Simulation summary

| Compound | Space group | Case | Theory | Remark | Result |
|---|---|---|---|---|---|
| NaAgF6 | R-3, #148 | magnesium atom occupying a sodium lattice site, 1/4 substitution | WC | - | total spin magnetic moment of the cell 1 Bohr magnetons; largest local spin magnetic moment μ_spin 0.135 Bohr magnetons |
| CsRhSeS | R3m | - | DFT-HSE06 | - | computed band-gap energy 1.95 eV |
| La2ScGe2 | - | slab cut parallel to the (100) plane, approximately 8 Å thick, indexed in the ordered unit cell, with Ce on the outermost La sites | DFT-PBEsol | - | E_vac − E_F 2.90 eV |
| Cs5AgBr4 | I4/mmm | (110) surface, 14.5 Å film | DFT-r2SCAN | - | E_surf 0.09 J m⁻² |
| TiSi2 | P3212 | As substituting for Ti, 1 in 9 | DFT (LDA) | doubtful: it includes the strain energy of another functional's geometry | ΔE_sub 3.90 eV |
| LaIrSbO | P4/nmm, #129 | - | DFT-PBEsol | - | density of states N(E) averaged over approximately E_F ± 0.2 eV 0.335 states/eV per atom |
| Mo3Al8 | C2/m, #12 | tungsten atom occupying a molybdenum lattice site (11-fold site), 1/9 substitution | r²SCAN+SOC | doubtful: the average over energy may be far from the value at the Fermi level itself, and can even change the other way | density of states N(E) averaged over approximately E_F ± 0.4 eV 0.172 states/eV per atom |
| (11-20)-oriented InAl2PSb2 surface | P3m1, #156 | 6.4 Å slab | DFT-HSE06 | - | computed band-gap energy 0.79 eV |
| (100)-oriented SrAu2SnS4 surface | I222, #23 | 6.5 Å slab | DFT-HSE06 | - | computed minimum direct band gap 3.310 eV |
| (001)-oriented TiAl8 surface | I4/mmm, #139 | 5.8 Å slab | DFT-r2SCAN | - | computed band-gap energy 0.00 eV |
| InBiTe2 | Cm, #8 | - | DFT-PBEsol | - | bulk elastic modulus 31 GPa |
| WMo2VTe8 | P3m1, #156 | neutral vacant tellurium site (site 2 of 8), 36-atom simulation cell, with respect to the elemental phases | MACE-MPA-0 (machine-learned potential) | doubtful: it includes the strain energy of another functional's geometry | defect formation enthalpy ΔH_f 2.01 eV |
| Mg3Sc9O2 | P-3m1 | Zn substituting for Mg (site 1 of 2), 1 in 6 | DFT (LDA) | - | density of states N(E) averaged over approximately E_F ± 0.4 eV 0.967 states/eV per atom |
| (001)-oriented Ca2LaCu4Ga2 surface | C2/m, #12 | 16.1 Å slab | DFT-PBEsol | - | E_vac − E_F 2.76 eV |
| CuP2BiSe6 | R-3, #148 | atomically thin sheet, number of layers: 1 | vdW-DF-cx | - | effective mass of electrons 0.17 m0 |
| BiSb3SeTe5 | - | neutral vacant antimony site (site 3 of 3) in a sheet, 20-atom simulation cell, with respect to the elemental phases | PET-OMAD-S+D3(BJ) (machine-learned potential) | - | defect formation enthalpy ΔH_f 1.31 eV |
| NbAsSe5 | - | sheet | r²SCAN+rVV10 | - | density of states N(E) averaged over approximately E_F ± 0.4 eV 0.331 states/eV per atom |
| Sc4SnN2S | P-6m2, #187 | neutral vacant nitrogen site, 32-atom simulation cell, with respect to the elemental phases | DFT-HSE06 | doubtful: it includes the strain energy of another functional's geometry | defect formation enthalpy ΔH_f 4.82 eV |
| Fe2PtNi | I-4m2 | - | DFT-HSE06 | - | density of states N(E) averaged over approximately E_F ± 0.2 eV 0.414 states/eV per atom; electron spin polarization in an energy window around E_F -55.41 %; largest local spin magnetic moment μ_spin 3.422 Bohr magnetons |
| (010)-oriented Au4Cu5Zn surface | C2/m, #12 | 3.9 Å slab | DFT-HSE06 | - | computed band-gap energy 0.00 eV |
| manganese distannide | I4/mcm, #140 | ruthenium atom occupying a manganese lattice site, 25% Ru doping | DFT-PBEsol | - | density of states N(E) averaged over approximately E_F ± 0.4 eV 0.555 states/eV per atom; electron spin polarization in an energy window around E_F -24.73 %; total spin magnetic moment of the cell 7.091 Bohr magnetons; largest local spin magnetic moment μ_spin 3.092 Bohr magnetons |
| RhClI2 | - | tellurium atom occupying an iodine lattice site in a sheet, 1/16 substitution | DFT-PBEsol | - | ΔE_sub 0.85 eV |
| (010)-oriented CdHg2S3 surface | Cc, #9 | 18.6 Å slab | PBEsol+D3(BJ) | - | ionization potential (IP) 5.57 eV |
| 2H AlCu3 martensite | - | - | DFT-PBEsol | - | mean atomic volume 11.9 A^3/atom |
| Ti2PdZn | F-43m, #216 | manganese atom occupying a titanium lattice site (next to 4 Pd and 4 Ti), 1/16 substitution | HSE12s | - | density of states N(E) averaged over approximately E_F ± 0.4 eV 0.550 states/eV per atom; electron spin polarization in an energy window around E_F 15.05 %; total spin magnetic moment of the cell 25.24 Bohr magnetons; largest local spin magnetic moment μ_spin 4.510 Bohr magnetons |
| Ca5MgSe6 | P-62m | - | DFT-PBEsol | - | computed band-gap energy 2.25 eV |
| Pd7ZnAs2Te2 | I4/mmm, #139 | neutral vacant palladium site (10-fold site), 24-atom simulation cell, with respect to the elemental phases | MS-B86bl | doubtful: it includes the strain energy of another functional's geometry | defect formation enthalpy ΔH_f 1.68 eV |
| HfTaS2Se2 | P-3m1, #164 | iodine atom occupying a selenium lattice site, 1/8 substitution | r²SCAN+SOC | - | density of states N(E) averaged over approximately E_F ± 0.4 eV 0.299 states/eV per atom |
| BaCo3NiO8 | R-3m, #166 | iridium atom occupying a nickel lattice site, 1/4 substitution | DFT-PBEsol | doubtful: the cell isn't fully relaxed | total spin magnetic moment of the cell 3.094 Bohr magnetons; largest local spin magnetic moment μ_spin 0.276 Bohr magnetons |
| ordered LaAs0.5Sb0.375P0.125 | I4/mmm, #139 | - | PET-MAD-S 1.6 (machine-learned potential) | - | ΔE_f -1.67 eV/atom |
| europium stannate pyrochlore | - | - | DFT-r2SCAN | - | density of states N(E) averaged over approximately E_F ± 0.4 eV 0.194 states/eV per atom; electron spin polarization in an energy window around E_F 98.03 %; largest local spin magnetic moment μ_spin 6.053 Bohr magnetons |
| ordered Hf0.25Ti0.75Zr2N | C2/m, #12 | - | SevenNet-l3i5 (machine-learned potential) | - | ΔE_f -0.96 eV/atom |